First-principles data

Calculations on TiN (space group Fm-3m) (on the lattice of HfN) with optB88-vdW yield a bulk modulus K of 115 GPa. In experiments on unstrained TiN (rock-salt, Fm-3m), the bulk modulus is 318 GPa.
Calculations on simple cubic selenium (space group Pm-3m, cubic) with LDA yield a bulk modulus K of 87 GPa. When Se (P3121) is measured, the bulk modulus is 8.3 GPa (298 K).
With MACE-MPA-0 (machine-learned potential), we obtain for In2CO (space group Imma) a bulk modulus K of 130 GPa.
With PET-OMAD-S+D3(BJ) (machine-learned potential), we obtain for Mo2SSe2Te (space group Cm, monoclinic) a bulk modulus K of 73 GPa.
With PET-OMat-S (machine-learned potential), we obtain for PdNiSi4 (space group R-3m) (remark: doubtful: it relaxed to a cell whose proportions differ from the given one's by over 8%) a bulk modulus K of 132 GPa.
With EAM (force field), we obtain for CoAl3 (space group P4/mmm, tetragonal) a bulk modulus K of 87 GPa.
Calculations on TaMoN2 (space group P-6, hexagonal) with MACE-MPA-0 (machine-learned potential) yield a bulk modulus K of 269 GPa.
With CHGNet 0.3.0 (machine-learned potential), we obtain for CrNbSe2O10 (space group P4, tetragonal) a bulk modulus K of 33 GPa.
Calculations on RbKCd2F6 (space group Fm-3m, cubic) with PBE yield a bulk modulus K of 55 GPa.
Calculations on wurtzite cadmium telluride with PBE yield a bulk modulus K of 35 GPa. When CdTe (phase not stated) is measured, the bulk modulus is 42.4 GPa (298 K, adiabatic, from measured elastic constants).
Calculations on CdZn2SeTe2 (space group Cm, monoclinic) with MACE-MPA-0 (machine-learned potential) yield a bulk modulus K of 44 GPa.
Calculations on ZnInGaTe4 (space group C2) with PBEsol (remark: doubtful: it relaxed to a cell whose proportions differ from the given one's by over 8%) yield a bulk modulus K of 33 GPa.
With SevenNet-0 (machine-learned potential), we obtain for Ge3Hf3N8 (space group P-6, hexagonal) a bulk modulus K of 141 GPa.
With PET-OMat-S (machine-learned potential), we obtain for Ta4FeS8 (space group F-43m, cubic) a bulk modulus K of 82 GPa.
Calculations on gold with LDA yield a bulk modulus K of 194 GPa. Measurements on Au (Fm-3m) find a bulk modulus of 180 GPa (fcc).
Calculations on Cd2HgSe3 (space group Imm2, orthorhombic) with PBE yield a bulk modulus K of 44 GPa.
Calculations on La2LuAlO6 (space group R3, rhombohedral) with MACE-MPA-0 (machine-learned potential) yield a bulk modulus K of 132 GPa.
Calculations on Hf3Si3N8 (space group R3, rhombohedral) with PET-MAD-S 1.6 (machine-learned potential) yield a bulk modulus K of 154 GPa.
Calculations on strontium hafnate (space group Pm-3m, cubic) (at the lattice parameters of SrTiO3) with r²SCAN yield a bulk modulus K of 319 GPa.
With PET-OMat-S (machine-learned potential), we obtain for CaHgSn2 (space group P4/mmm, tetragonal) a bulk modulus K of 41 GPa.
Calculations on HfZrGe2O8 (space group Pmmm, orthorhombic) with MACE-MPA-0 (machine-learned potential) yield a bulk modulus K of 189 GPa.
With r²SCAN, we obtain for CsCrS2 (space group R-3m, rhombohedral) a bulk modulus K of 57 GPa.
With PBEsol, we obtain for CdInGaTe4 (space group P222, orthorhombic) a bulk modulus K of 31 GPa.
With PET-OMat-S (machine-learned potential), we obtain for Pb4SSe2Te (space group Pmmm, orthorhombic) a bulk modulus K of 44 GPa.
Calculations on InGa3Te4 (space group P3m1, trigonal) (at the lattice parameters of InGa3Se4) with PBE+D3(BJ) yield a bulk modulus K of 70 GPa.
Calculations on GaAlSeS (space group P3m1, trigonal) with PBE+D3(BJ) yield a bulk modulus K of 33 GPa.
Calculations on MgZn7Se8 (space group Pm) with SevenNet-l3i5 (machine-learned potential) yield a bulk modulus K of 54 GPa.
With PBEsol, we obtain for SnGe (space group P63/mmc, hexagonal) a bulk modulus K of 53 GPa.
Calculations on TlGaSSe (space group P-6m2, hexagonal) with PET-OMat-S+D3(BJ) (machine-learned potential) yield a bulk modulus K of 29 GPa.
Calculations on TaZr2C2N (space group P3m1) with PET-OMAD-S (machine-learned potential) yield a bulk modulus K of 244 GPa.
Calculations on Co4Cu3Al7 (space group P3m1) with EAM (force field) (remark: doubtful: it relaxed to a cell whose proportions differ from the given one's by over 8%) yield a bulk modulus K of 81 GPa.
Calculations on Cs2LiLaI6 (space group Fm-3m) with PBEsol yield a bulk modulus K of 15 GPa.